Crystal & System & Method & Remark & Result \\
\hline
the reaction SiH2OH* → SiH2* + OH* on Ru(10-11) & - & harmonic transition-state theory on optB88-vdW//rev-vdW-DF2 & the same calculation in rev-vdW-DF2 missed its lab check on barriers; the barrier may be far too high, as the path may not begin at the reactant's lowest pose; no saddle, as the path falls straight to the products & log10 of the forward rate constant in s⁻¹ (200 °C) 2.1; log10 of the forward rate constant in s⁻¹ (300 °C) 3.8; log10 of the forward rate constant in s⁻¹ (400 °C) 5.0; log10 of the backward rate constant in s⁻¹ (300 °C, per site at unit coverages) 8.1 \\
reaction Ir(acac)(CO)2* → Ir(CO)2* + acac* on Ir(111) precovered with 7.4 Si per nm² & 1.61 nm² cell, acac: acetylacetonate & harmonic transition-state theory on RPBE//rev-vdW-DF2 & may be too fast, as any rise to the separated fragments isn't counted & log10 of the forward rate constant in s⁻¹ (200 °C) 12.8; log10 of the forward rate constant in s⁻¹ (300 °C) 13.1; log10 of the forward rate constant in s⁻¹ (400 °C) 13.1; log10 of the reaction probability per collision from the gas (300 °C) -2.0 \\
reaction Mo(CH2CHCH2)Cp(CO)* → MoCp(CO)* + CH2CHCH2* on Mo(321) & - & harmonic transition-state theory on RPBE//rev-vdW-DF2 & - & log10 of the forward rate constant in s⁻¹ (200 °C) 8.7; log10 of the forward rate constant in s⁻¹ (300 °C) 9.5; log10 of the forward rate constant in s⁻¹ (400 °C) 10.1; log10 of the backward rate constant in s⁻¹ (300 °C, per site at unit coverages) 0.1 \\
the reaction Rh(acac)(cod)* → Rh(cyclo[CCH2CH2CHCHCH2CH2CH])(acac)* + H* on Rh(211) & acac: acetylacetonate, cod: 1,5-cyclooctadiene & harmonic transition-state theory on RPBE//rev-vdW-DF2 & - & log10 of the forward rate constant in s⁻¹ (200 °C) 12.4; log10 of the forward rate constant in s⁻¹ (300 °C) 12.6; log10 of the forward rate constant in s⁻¹ (400 °C) 12.8; log10 of the backward rate constant in s⁻¹ (300 °C, per site at unit coverages) 5.2; log10 of the reaction probability per collision from the gas (300 °C) -7.7 \\
CHNH* ⟶ HCN* + H* dissociation on the mixed Ru/Si-terminated (110) facet of RuSi (CsCl type) & - & harmonic transition-state theory on rev-vdW-DF2 & this method missed its lab check on barriers & log10 of the forward rate constant in s⁻¹ (200 °C) -0.5; log10 of the forward rate constant in s⁻¹ (300 °C) 1.8; log10 of the forward rate constant in s⁻¹ (400 °C) 3.4; log10 of the backward rate constant in s⁻¹ (300 °C, per site at unit coverages) 4.1 \\
bond cleavage in adsorbed MoOBr$_{3}$ yielding MoBr$_{3}$* + O* on the Mo/Si termination of tetragonal MoSi$_{2}$(110) & - & harmonic transition-state theory on rev-vdW-DF2 & this method missed its lab check on barriers; no saddle, as the path falls straight to the products & log10 of the forward rate constant in s⁻¹ (200 °C) 4.0; log10 of the forward rate constant in s⁻¹ (300 °C) 5.5; log10 of the forward rate constant in s⁻¹ (400 °C) 6.6; log10 of the backward rate constant in s⁻¹ (300 °C, per site at unit coverages) 8.2 \\
the reaction C2H5* + O* → C2H4* + OH* on W(110) & - & harmonic transition-state theory on RPBE//rev-vdW-DF2 & - & log10 of the forward rate constant in s⁻¹ (200 °C, per site at unit coverages) -0.1; log10 of the forward rate constant in s⁻¹ (300 °C, per site at unit coverages) 2.2; log10 of the forward rate constant in s⁻¹ (400 °C, per site at unit coverages) 3.8; log10 of the backward rate constant in s⁻¹ (300 °C, per site at unit coverages) 8.5 \\
reaction Ta((CH3)3CNH2)N* → TaN* + (CH3)3CNH2* on N-terminated ε-TaN(10-11) & - & harmonic transition-state theory on optB88-vdW//rev-vdW-DF2 & the same calculation in rev-vdW-DF2 missed its lab check on barriers & log10 of the forward rate constant in s⁻¹ (200 °C) -4.7; log10 of the forward rate constant in s⁻¹ (300 °C) -1.6; log10 of the forward rate constant in s⁻¹ (400 °C) 0.6; log10 of the backward rate constant in s⁻¹ (300 °C, per site at unit coverages) -3.0 \\